Calculated properties

| Compound | Symmetry | Functional | Result |
|---|---|---|---|
| YPt₆Sb | P4/mmm, tetragonal | GGA-PBEsol | elastic stiffness constant C33 267.5 GPa; elastic stiffness constant C44 68.95 GPa; isotropic Poisson ratio (VRH) 0.381; longitudinal sound speed in the polycrystalline material 4.011 km s⁻¹; polycrystalline transverse sound velocity 1.758 km s⁻¹; θD from the mean sound velocity 231.8 K |
| ScAl2N3 | I-4m2 | GGA-PBEsol | elastic stiffness constant C33 244.1 GPa; elastic stiffness constant C44 79.55 GPa; isotropic Poisson ratio (VRH) 0.327; longitudinal sound speed in the polycrystalline material 9.020 km s⁻¹; polycrystalline transverse sound velocity 4.576 km s⁻¹; θD from the mean sound velocity 673.6 K |
| TiTa₃Nb₄ | P4/mmm, tetragonal | GGA-PBEsol | elastic stiffness constant C33 245.6 GPa; elastic stiffness constant C44 39.23 GPa; isotropic Poisson ratio (VRH) 0.392; longitudinal sound speed in the polycrystalline material 4.550 km s⁻¹; polycrystalline transverse sound velocity 1.916 km s⁻¹; θD from the mean sound velocity 248.7 K |
| Co₂Ge₂Si | P-3m1, trigonal | GGA-PBEsol | elastic stiffness constant C33 247.9 GPa; elastic stiffness constant C44 68.99 GPa; intraband plasma frequency ωp (isotropic average) 3.410 eV; bare in-plane plasma frequency ωp,ab 3.458 eV; free-carrier plasma energy in the c direction 3.312 eV; direction-averaged resistivity scaling figure of merit (ρ0λ) 16.75 10⁻¹⁶ Ω m² |
| Sc3CoAl3Si2 | P-62m | GGA-PBEsol | elastic stiffness constant C33 207.6 GPa; elastic stiffness constant C44 113.8 GPa; largest normal-mode wavenumber at the simulation cell's Brillouin-zone center 389.5 cm-1; isotropic Poisson ratio (VRH) 0.192; longitudinal sound speed in the polycrystalline material 7.865 km s⁻¹; polycrystalline transverse sound velocity 4.857 km s⁻¹ |
| Ti3Ir2Ga3 | P-62m | HSE06 | elastic stiffness constant C33 316.7 GPa; elastic stiffness constant C44 101.6 GPa; isotropic Poisson ratio (VRH) 0.291; longitudinal sound speed in the polycrystalline material 5.320 km s⁻¹; polycrystalline transverse sound velocity 2.890 km s⁻¹; θD from the mean sound velocity 383.7 K |
| Y₃PtAl₃Si₂ | P-62m, hexagonal | HSE06 | elastic stiffness constant C33 210.9 GPa; elastic stiffness constant C44 103.8 GPa; isotropic Poisson ratio (VRH) 0.227; longitudinal sound speed in the polycrystalline material 5.899 km s⁻¹; polycrystalline transverse sound velocity 3.506 km s⁻¹; θD from the mean sound velocity 431.4 K |
| CdAt₂ | R-3m, rhombohedral | optB88-vdW | elastic stiffness constant C33 20.96 GPa; elastic stiffness constant C44 4.73 GPa; isotropic Poisson ratio (VRH) 0.301 |
| Nb₂MoRu₄Ag | P4/mmm, tetragonal | GGA-PBEsol | elastic stiffness constant C33 279.5 GPa; elastic stiffness constant C44 113.3 GPa; isotropic Poisson ratio (VRH) 0.378; longitudinal sound speed in the polycrystalline material 5.548 km s⁻¹; polycrystalline transverse sound velocity 2.456 km s⁻¹; θD from the mean sound velocity 334.3 K |
| Y₃Zn₂Ga | P4/mmm, tetragonal | GGA-PBEsol | elastic stiffness constant C33 99.96 GPa; elastic stiffness constant C44 55.68 GPa; intraband plasma frequency ωp (isotropic average) 3.472 eV; bare in-plane plasma frequency ωp,ab 3.580 eV; free-carrier plasma energy in the c direction 3.245 eV; direction-averaged resistivity scaling figure of merit (ρ0λ) 15.95 10⁻¹⁶ Ω m² |
| LaRh₂Si₂P | I4/mmm, tetragonal | GGA-PBEsol | elastic stiffness constant C33 180.7 GPa; elastic stiffness constant C44 7.42 GPa; isotropic Poisson ratio (VRH) 0.386 |
| LuIn₂Al | P4/mmm, tetragonal | GGA-PBEsol | elastic stiffness constant C33 115.5 GPa; elastic stiffness constant C44 38.52 GPa; intraband plasma frequency ωp (isotropic average) 6.425 eV; bare in-plane plasma frequency ωp,ab 6.600 eV; free-carrier plasma energy in the c direction 6.058 eV; direction-averaged resistivity scaling figure of merit (ρ0λ) 10.85 10⁻¹⁶ Ω m² |
| YInOSe2 | P4/nmm | GGA-PBEsol | elastic stiffness constant C33 114.0 GPa; elastic stiffness constant C44 21.23 GPa; isotropic Poisson ratio (VRH) 0.312; longitudinal sound speed in the polycrystalline material 4.478 km s⁻¹; polycrystalline transverse sound velocity 2.342 km s⁻¹; θD from the mean sound velocity 284.0 K |
| LiGaSe2 | I-42d | GGA-PBEsol | elastic stiffness constant C33 53.09 GPa; elastic stiffness constant C44 26.35 GPa; largest normal-mode wavenumber at the simulation cell's Brillouin-zone center 341.4 cm-1; isotropic Poisson ratio (VRH) 0.307; longitudinal sound speed in the polycrystalline material 3.808 km s⁻¹; polycrystalline transverse sound velocity 2.008 km s⁻¹ |
| Ag₂LiRhH₆ | P-3m1, trigonal | LDA | elastic stiffness constant C33 61.91 GPa; elastic stiffness constant C44 3.49 GPa; largest normal-mode wavenumber at the simulation cell's Brillouin-zone center 1806 cm-1; isotropic Poisson ratio (VRH) 0.428; longitudinal sound speed in the polycrystalline material 3.359 km s⁻¹; polycrystalline transverse sound velocity 1.194 km s⁻¹ |
| CsYCdBr6 | P312 | GGA-PBEsol | elastic stiffness constant C33 11.93 GPa; elastic stiffness constant C44 4.86 GPa; isotropic Poisson ratio (VRH) 0.343; longitudinal sound speed in the polycrystalline material 2.193 km s⁻¹; polycrystalline transverse sound velocity 1.072 km s⁻¹; θD from the mean sound velocity 105.2 K |
| Ti₄GaB₂S | P-6m2, hexagonal | GGA-PBEsol | elastic stiffness constant C33 232.0 GPa; elastic stiffness constant C44 108.2 GPa; isotropic Poisson ratio (VRH) 0.235; longitudinal sound speed in the polycrystalline material 7.326 km s⁻¹; polycrystalline transverse sound velocity 4.313 km s⁻¹; θD from the mean sound velocity 595.7 K |
| Rh₂AlSi₂ | P-3m1, trigonal | HISS | elastic stiffness constant C33 410.2 GPa; elastic stiffness constant C44 52.26 GPa; isotropic Poisson ratio (VRH) 0.337; longitudinal sound speed in the polycrystalline material 6.695 km s⁻¹; polycrystalline transverse sound velocity 3.319 km s⁻¹; θD from the mean sound velocity 459.9 K |
| Sc₃Si₅ | P-62m, hexagonal | GGA-PBEsol | elastic stiffness constant C33 181.6 GPa; elastic stiffness constant C44 92.93 GPa; isotropic Poisson ratio (VRH) 0.199; longitudinal sound speed in the polycrystalline material 7.844 km s⁻¹; polycrystalline transverse sound velocity 4.809 km s⁻¹; θD from the mean sound velocity 623.4 K |
| YNi2SiP | I4mm | GGA-PBEsol | elastic stiffness constant C33 269.4 GPa; elastic stiffness constant C44 107.3 GPa; isotropic Poisson ratio (VRH) 0.261; longitudinal sound speed in the polycrystalline material 6.660 km s⁻¹; polycrystalline transverse sound velocity 3.785 km s⁻¹; θD from the mean sound velocity 519.4 K |
| Al₄SnAs₂Se | I-42m, tetragonal | GGA-PBEsol | elastic stiffness constant C33 88.12 GPa; elastic stiffness constant C44 39.38 GPa; largest normal-mode wavenumber at the simulation cell's Brillouin-zone center 357.9 cm-1; isotropic Poisson ratio (VRH) 0.280; longitudinal sound speed in the polycrystalline material 5.143 km s⁻¹; polycrystalline transverse sound velocity 2.843 km s⁻¹ |
| ordered Mg₀.₅Hg₀.₅S₀.₇₅Se₀.₂₅ | P3m1, trigonal | GGA-PBEsol | elastic stiffness constant C33 83.66 GPa; elastic stiffness constant C44 12.99 GPa; isotropic Poisson ratio (VRH) 0.372; longitudinal sound speed in the polycrystalline material 3.803 km s⁻¹; polycrystalline transverse sound velocity 1.714 km s⁻¹; θD from the mean sound velocity 197.5 K |
| ordered Mg₀.₅Zn₀.₅Se | I-42d, tetragonal | PBEsol+D3 | elastic stiffness constant C33 75.22 GPa; elastic stiffness constant C44 27.89 GPa; isotropic Poisson ratio (VRH) 0.368; longitudinal sound speed in the polycrystalline material 4.493 km s⁻¹; polycrystalline transverse sound velocity 2.053 km s⁻¹; θD from the mean sound velocity 239.9 K |
| Ba3Hf2TiO9 | P-3m1 | GGA-PBEsol | elastic stiffness constant C33 305.6 GPa; elastic stiffness constant C44 112.1 GPa; isotropic Poisson ratio (VRH) 0.242; longitudinal sound speed in the polycrystalline material 6.374 km s⁻¹; polycrystalline transverse sound velocity 3.719 km s⁻¹; θD from the mean sound velocity 513.1 K |